Computed values

With BEEF-vdW, we obtain for I_Te in CoTeBr (space group Cm) (site fraction 1/12) a total spin moment per cell of 1 μ_B and a highest spin magnetic moment among all atomic sites of 0.809 μ_B.
With r²SCAN+rVV10, we obtain for neutral At_i in LaNiO6At (space group P312) (supercell size: 27 atoms) a total spin moment per cell of 1 μ_B and a highest spin magnetic moment among all atomic sites of 0.419 μ_B.
Calculations on neutral V_Ca in Ca2Au3Ga4Al (space group P-4m2) (30 atoms per supercell, pure elements as reference) with DFT-HSE06 (remark: doubtful: it includes the strain energy of another functional's geometry) yield an E_f of 3.28 eV.
Calculations on Y substituting for Sr in SrAg2Si2 (space group I4/mmm) (1 in 5) with PET-OMAD-S (machine-learned potential) yield a substitutional energy of -0.62 eV.